full-Heusler Li₂CaSn by PBE => theoretical density 3.43 g cm⁻³, energy relative to competing phases -48 meV per atom, crystal binding energy relative to isolated atoms 2.59 eV per atom, electronic density of states at the Fermi level N(EF) 0.06 per eV per atom
rhombohedral chromium(III) sulfide (space group R3̄) by r2SCAN => theoretical density 3.86 g cm⁻³, crystal binding energy relative to isolated atoms 4.21 eV per atom [measured: density 3.77 g/cm³ (rhombohedral); Cr2S3 (phase not stated): cohesive energy 4.05 eV per atom (heats of formation)]
Cs₄PbSn₃ (space group Cc) by r2SCAN => theoretical density 4.56 g cm⁻³, crystal binding energy relative to isolated atoms 2.32 eV per atom
Ti8Sn (space group Cmcm) by PBE => theoretical density 5.21 g cm⁻³, energy relative to competing phases 14 meV per atom, crystal binding energy relative to isolated atoms 5.17 eV per atom, electronic density of states at the Fermi level N(EF) 1.04 per eV per atom
Na2HfSe3 (space group C2/m) by PBE => theoretical density 5.25 g cm⁻³, energy relative to competing phases -95 meV per atom, crystal binding energy relative to isolated atoms 4.04 eV per atom
NbMoCl6 (space group C2) by r²SCAN+U+rVV10 => theoretical density 3.46 g cm⁻³, energy relative to competing phases 71 meV per atom
K₃FeTe₂O₉ (space group R3̄m) by r2SCAN => theoretical density 4.75 g cm⁻³, energy relative to competing phases 53 meV per atom, crystal binding energy relative to isolated atoms 3.95 eV per atom
EuNiIn₂ (space group Cmcm) by r2SCAN => theoretical density 8.27 g cm⁻³, energy relative to competing phases 30 meV per atom, crystal binding energy relative to isolated atoms 3.36 eV per atom, electronic density of states at the Fermi level N(EF) 0.71 per eV per atom
Ca₂Be₄Ge₃B₆ (space group P4/mmm) by PBE => theoretical density 3.46 g cm⁻³, energy relative to competing phases 102 meV per atom, crystal binding energy relative to isolated atoms 4.68 eV per atom, electronic density of states at the Fermi level N(EF) 0.13 per eV per atom
TlBiCdTe3 (space group P-3m1) by r²SCAN+rVV10 => theoretical density 7.18 g cm⁻³, crystal binding energy relative to isolated atoms 2.66 eV per atom
magnesium dimolybdate (space group R3̄) by r2SCAN => theoretical density 2.87 g cm⁻³, crystal binding energy relative to isolated atoms 5.59 eV per atom
chromyl fluoride (space group P2₁/c) by r²SCAN+rVV10 => theoretical density 3.31 g cm⁻³, energy relative to competing phases 114 meV per atom, crystal binding energy relative to isolated atoms 4.27 eV per atom
LiVTc₂O₆ (space group P1) by r²SCAN+U => theoretical density 5.67 g cm⁻³, energy relative to competing phases 37 meV per atom
CsPdF₅ (space group P1̄) by r²SCAN+rVV10 => theoretical density 4.75 g cm⁻³, energy relative to competing phases 8 meV per atom, crystal binding energy relative to isolated atoms 3.44 eV per atom
Rb₂CuFeCl₆ (space group C2/m) by r²SCAN+U+rVV10 => theoretical density 3.32 g cm⁻³, energy relative to competing phases 7 meV per atom
LiVF₃ (space group Fddd) by r²SCAN+rVV10 => theoretical density 3.58 g cm⁻³, energy relative to competing phases 49 meV per atom, crystal binding energy relative to isolated atoms 4.91 eV per atom
HfCoZnAl₄ (space group P4/mmm) by r2SCAN => theoretical density 6.27 g cm⁻³, energy relative to competing phases -6 meV per atom, crystal binding energy relative to isolated atoms 4.28 eV per atom, electronic density of states at the Fermi level N(EF) 0.29 per eV per atom
NbFeB (space group P6̄2m) by PBE => theoretical density 7.98 g cm⁻³, energy relative to competing phases -36 meV per atom, crystal binding energy relative to isolated atoms 6.63 eV per atom, electronic density of states at the Fermi level N(EF) 0.59 per eV per atom
RbAuBr₃Cl (space group C2) by r²SCAN+rVV10 => theoretical density 4.95 g cm⁻³, energy relative to competing phases -4 meV per atom, crystal binding energy relative to isolated atoms 2.68 eV per atom [measured: RbAuBr3Cl (phase not stated): density 4.7 g/cm³ (pycnometry)]
KInAt₄ (space group I4̄2m) by r2SCAN => theoretical density 5.23 g cm⁻³, energy relative to competing phases -27 meV per atom
Hf₂Hg (space group I4/mmm) by r2SCAN => theoretical density 14.35 g cm⁻³, crystal binding energy relative to isolated atoms 4.56 eV per atom, electronic density of states at the Fermi level N(EF) 0.70 per eV per atom
RbMnF5 (space group Immm) by r²SCAN+U => theoretical density 3.66 g cm⁻³, energy relative to competing phases 78 meV per atom
MnIrAl (space group I4̄m2) by PBE => theoretical density 9.02 g cm⁻³, energy relative to competing phases 345 meV per atom, crystal binding energy relative to isolated atoms 5.17 eV per atom, electronic density of states at the Fermi level N(EF) 0.41 per eV per atom
LuSeF (space group Pnma) by r2SCAN => theoretical density 7.46 g cm⁻³, energy relative to competing phases -1 meV per atom, crystal binding energy relative to isolated atoms 5.70 eV per atom